Calculated properties

triclinic AsSe₂S₃F (P1, triclinic) | GW (G0W0@r2SCAN) | calculated minimum direct band gap: 2.154 eV
orthorhombic Ta₂VB₄ (Immm, orthorhombic) | GGA-PBEsol | Debye temperature from elastic constants: 686.0 K